DFT results

| crystal | space group | case | theory | anisotropic Migdal–Eliashberg critical temperature T$_c$ (r²SCAN, SOC-corrected where applicable) [K] |
|---|---|---|---|---|
| Ca2N | R-3m | - | anisotropic Eliashberg theory in r2SCAN | 0.0 |
| monoclinic scandium titanium nitride ScTi$_3$N$_3$ | Cm, no. 8 | spin-orbit: if heavy | anisotropic Eliashberg theory in r2SCAN | 0.3 |
| Ti4Al2CO | P-3m1 | - | anisotropic Eliashberg theory in r2SCAN | 0.9 |
| trigonal scandium beryllium boride ScBeB$_2$ | P-3m1, no. 164 | spin-orbit: if heavy | anisotropic Eliashberg theory in r2SCAN | 4.6 |
| tetragonal Zr$_2$Nb$_2$Zn intermetallic | I4/mmm, no. 139 | spin-orbit: if heavy | anisotropic Eliashberg theory in r2SCAN | 10.3 |
| Zr3O2 | R-3c | - | anisotropic Eliashberg theory in r2SCAN | 0.0 |
| tetragonal barium oxide Ba$_6$O$_5$ | P4/mmm, no. 123 | spin-orbit: if heavy | anisotropic Eliashberg theory in r2SCAN | 0.5 |
| CrB-type BV | Cmcm, no. 63 | spin-orbit: if heavy | anisotropic Eliashberg theory in r2SCAN | 0.0 |
| hexagonal BMo$_4$P$_3$ | P6$_3$/mmc, no. 194 | spin-orbit: if heavy | anisotropic Eliashberg theory in r2SCAN | 3.9 |
| tetragonal aluminum boride AlB$_2$ | I4$_1$/amd, no. 141 | - | anisotropic Eliashberg theory in r2SCAN | 0.7 |
| ScZr3MoTc7 | Cm | - | anisotropic Eliashberg theory in r2SCAN | 15.7 |
| Nb5Si3 | I4/mcm | spin-orbit: if heavy | anisotropic Eliashberg theory in r2SCAN | 0.0 |
| Sc2TiN3 | P-3m1 | spin-orbit: if heavy | anisotropic Eliashberg theory in r2SCAN | 0.4 |
| orthorhombic scandium germanide ScGe$_2$ | Cmcm, no. 63 | spin-orbit: if heavy | anisotropic Eliashberg theory in r2SCAN | 1.3 |
| hexagonal indium titanium nitride InTi$_3$N$_2$ | P6$_3$/mmc, no. 194 | - | anisotropic Eliashberg theory in r2SCAN | 8.2 |
| Nb3Mo | Fm-3m | spin-orbit: if heavy | anisotropic Eliashberg theory in r2SCAN | 6.8 |